| Formula | Space group | Case | Theory | Remark | Result |
|---|---|---|---|---|---|
| ordered Sr0.5Ca0.5InAlTe2.5Se1.5 | P1 | - | DFT (r2SCAN) | - | formation energy -1.06 eV/atom |
| Bi2O2Te | I4/mmm | - | DFT (PBEsol) | - | density of states within about 0.4 eV of the Fermi level 0.074 states/eV per atom |
| HoMn2Si2 | I4/mmm | (100) face, 3.8 Å thick | DFT (r2SCAN) | doubtful: the cell isn't fully relaxed | calculated band gap 0.00 eV |
| NbMoHfTiO8 | P2 | - | PET-OMat-S (machine-learned potential) | - | volume 13.5 Å³/atom |
| ordered In0.6Ga0.4P0.4Sb0.6 | R3m | (11-20) face, 6.5 Å thick | hybrid DFT (HSE06) | - | calculated smallest direct gap 0.949 eV |
| Y6Au4AlGa | I4/mmm | - | DFT (PBEsol) | - | formation energy -0.76 eV/atom |
| YCo2Ge2 | I4/mmm | (100) face, 3.9 Å thick | PET-OMat-S (machine-learned potential) | - | surface energy 1.48 J/m2 |
| InSbSSe2 | - | two-dimensional crystal | HSE12 | doubtful | ionization potential 5.93 eV |